| Compound | Symmetry | Functional | Remark | Density of states within about 0.2 eV of the Fermi level [states/eV per atom] |
|---|---|---|---|---|
| Ru3CrLa2P4 | P-4m2 | rMGGAC | doubtful | 0.526 |